PET-OMAD-S (machine-learned potential) predicts that Au2CuAgGe8P8 [P2, #3] has a Hill-averaged shear modulus G_H of 20.84 GPa, a Hill-averaged Young's modulus of 57.34 GPa, a maximum zone-centre vibrational frequency of the computational cell of 364.3 cm-1, a Poisson's ratio (Hill) of 0.376, a polycrystalline longitudinal elastic wave velocity v_l of 4.091 km/s and a polycrystalline shear wave velocity of 1.825 km/s. PBEsol predicts that CdSbP [C2, #5] has a Hill-averaged shear modulus G_H of 20.16 GPa, a Hill-averaged Young's modulus of 51.80 GPa, a Poisson's ratio (Hill) of 0.285, a polycrystalline longitudinal elastic wave velocity v_l of 3.431 km/s and a polycrystalline shear wave velocity of 1.882 km/s. r2SCAN predicts that Ba2Sr2S3O [I4/mmm, #139] has a Hill-averaged shear modulus G_H of 30.39 GPa, a Hill-averaged Young's modulus of 76.13 GPa, a Poisson's ratio (Hill) of 0.253, a polycrystalline longitudinal elastic wave velocity v_l of 4.701 km/s, a polycrystalline shear wave velocity of 2.704 km/s and a Debye temperature from elastic constants of 294.2 K. SevenNet-l3i5 (machine-learned potential) predicts that Cr3B2 [P4/mbm] has a Hill-averaged shear modulus G_H of 147.4 GPa, a Hill-averaged Young's modulus of 380.1 GPa, a C11 of 493.1 GPa, a C12 of 216.5 GPa, a C13 of 231.7 GPa and a C33 of 375.0 GPa. PET-OMat-S+D3(BJ) (machine-learned potential) predicts that ordered CdS0.5Se0.5 [I-42d, #122] has a Hill-averaged shear modulus G_H of 15.23 GPa, a Hill-averaged Young's modulus of 41.76 GPa, a C11 of 65.19 GPa, a C12 of 48.38 GPa, a C13 of 48.36 GPa and a C33 of 64.98 GPa. HSE06 gives the cesium osmium oxide Cs2OsO4 [I-42m, #121] a Hill-averaged shear modulus G_H of 3.28 GPa, a Hill-averaged Young's modulus of 9.14 GPa, a C11 of 24.39 GPa, a C12 of 11.74 GPa, a C13 of 10.49 GPa and a C33 of 17.55 GPa. MACE-MPA-0 (machine-learned potential) predicts that the barium iridium sulfide BaIrS2 [Cmcm, #63] has a Hill-averaged shear modulus G_H of 19.98 GPa, a Hill-averaged Young's modulus of 53.48 GPa, a maximum zone-centre vibrational frequency of the computational cell of 323.7 cm-1, a Poisson's ratio (Hill) of 0.338, a polycrystalline longitudinal elastic wave velocity v_l of 3.505 km/s and a polycrystalline shear wave velocity of 1.733 km/s. PBEsol gives In3AlGa2As3Sb3 [P31m] a Hill-averaged shear modulus G_H of 26.90 GPa, a Hill-averaged Young's modulus of 69.13 GPa, a maximum zone-centre vibrational frequency of the computational cell of 331.3 cm-1, an enthalpy of mixing ΔH_mix from the P3m1 end members InGaAsSb and InAlAsSb of 0.761 meV atom⁻¹, a Poisson's ratio (Hill) of 0.285 and an empirically estimated Vickers hardness of 4.062 GPa. SevenNet-l3i5 (machine-learned potential) gives the Ba-Ni-Ga compound BaNiGa3 [I4mm, #107] a Hill-averaged shear modulus G_H of 20.74 GPa, a Hill-averaged Young's modulus of 55.29 GPa, a C11 of 78.93 GPa, a C12 of 33.05 GPa, a C13 of 46.90 GPa and a C33 of 92.07 GPa. MACE-MPA-0 (machine-learned potential) gives the Nb-Ir-Rh compound NbIr2Rh [P4/mmm, #123] a Hill-averaged shear modulus G_H of 175.5 GPa, a Hill-averaged Young's modulus of 447.9 GPa, a C11 of 542.1 GPa, a C12 of 238.7 GPa, a C13 of 234.9 GPa and a C33 of 500.2 GPa. PET-OMat-S (machine-learned potential) gives the Sr-Ag-In-Ga compound SrAg2InGa [Imm2, #44] a Hill-averaged shear modulus G_H of 11.40 GPa, a Hill-averaged Young's modulus of 31.64 GPa, a Poisson's ratio (Hill) of 0.388, a polycrystalline longitudinal elastic wave velocity v_l of 3.050 km/s, a polycrystalline shear wave velocity of 1.307 km/s and a Debye temperature from elastic constants of 151.9 K. HSE06 gives Cs2Rb2AgAuP2 [C2] a Hill-averaged shear modulus G_H of 6.88 GPa, a Hill-averaged Young's modulus of 18.43 GPa, an enthalpy of mixing ΔH_mix from the Ama2 end members CsRbAuP and CsRbAgP of -1.680 meV atom⁻¹, a Poisson's ratio (Hill) of 0.339, a polycrystalline longitudinal elastic wave velocity v_l of 2.390 km/s and a polycrystalline shear wave velocity of 1.180 km/s.